Computed values

1. Na3Sr2UO6 (space group C2/m): r2SCAN+U shifted to the HSE06 gap RI (λ = 589 nm, ⊥ ab plane) 1.78, refractive index along the a axis at 589 nm 1.85, refractive index for 589 nm light polarised parallel to the b-axis 1.85
2. AgPtAsS2 (space group Cmc2_1): r2SCAN shifted to the HSE06 gap refractive index along the a axis at 589 nm 3.44, refractive index for 589 nm light polarised parallel to the b-axis 4.10, RI at 589 nm (along c) 3.55
3. CuTi2O2(PO4)2 (space group P21/c): r2SCAN shifted to the HSE06 gap index of refraction at 50° to the a-axis for a wavelength of 589 nm 1.81, refractive index for 589 nm light polarised parallel to the b-axis 1.88, refractive index (589 nm, 22° from c) 2.01
4. RbLuCdSe3 (space group Cmcm): r2SCAN+rVV10 shifted to the HSE06 gap refractive index along the a axis at 589 nm 2.51, refractive index for 589 nm light polarised parallel to the b-axis 2.37, RI at 589 nm (along c) 2.55
5. Mg3CoBr8 (space group R-3m): r2SCAN+U+rVV10 shifted to the HSE06 gap ordinary index no at 589 nm (E ⊥ c) 1.91, RI at 589 nm (along c) 1.87
6. Na3Ag3MgBr8 (space group R-3m): r2SCAN+rVV10 shifted to the HSE06 gap ordinary index no at 589 nm (E ⊥ c) 1.92, RI at 589 nm (along c) 1.90
7. RbAuO (space group I4/mmm): r2SCAN shifted to the HSE06 gap ordinary index no at 589 nm (E ⊥ c) 2.12, RI at 589 nm (along c) 1.91
8. Sr4BiAsI2 (space group P2/m): r2SCAN shifted to the HSE06 gap+SOC refractive index for 589 nm light polarised parallel to the b-axis 2.73, RI (λ = 589 nm, ⊥ ab plane) 2.76, refractive index along the a axis at 589 nm 2.92
9. LiBrF6 (space group C2/m): r2SCAN+rVV10 shifted to the HSE06 gap index of refraction at 36° to the a-axis for a wavelength of 589 nm 1.83, refractive index for 589 nm light polarised parallel to the b-axis 1.84, refractive index (589 nm, 50° from c) 1.89
10. CsV2P5O16 (space group Pc): r2SCAN+U shifted to the HSE06 gap index of refraction at 32° to the a-axis for a wavelength of 589 nm 1.62, refractive index (589 nm, 54° from c) 1.63, refractive index for 589 nm light polarised parallel to the b-axis 1.64
11. Sn3I4Br2 (space group P-3m1): r2SCAN+rVV10 shifted to the HSE06 gap ordinary index no at 589 nm (E ⊥ c) 2.78, RI at 589 nm (along c) 2.70
12. BaZr2F10 (space group C2/c): r2SCAN shifted to the HSE06 gap index of refraction at 8° to the a-axis for a wavelength of 589 nm 1.51, refractive index for 589 nm light polarised parallel to the b-axis 1.53, RI at 589 nm (close to the ab-plane normal) 1.53